{"formula": "KCuO2", "sg": "Cmcm", "xc": "r²SCAN+rVV10", "calculated bandgap [eV]": 1.2}
{"formula": "monoclinic Na2 O6 Ru1 Ta1", "sg": "P21/c", "xc": "r²SCAN", "max. AM spin splitting [eV]": 0.14, "average altermagnetic (AM) splitting of opposite-spin bands [eV]": 0.019, "energy of the lowest non-altermagnetic order relative to the lowest altermagnetic order [meV per magnetic atom]": 2.0}
{"formula": "hexagonal Pd1 Sr2", "sg": "P-62m", "xc": "r²SCAN", "total magnetic moment per atom [μB per atom]": 0.0}
{"formula": "trigonal As2 Ti1 V1", "sg": "P-3m1", "xc": "r²SCAN", "ρ_calc [g/cc]": 5.98, "formation energy with respect to competing phases [meV/atom]": 6, "cohesive energy (E_coh) [eV/atom]": 4.63, "N(EF) [per eV per atom]": 0.53}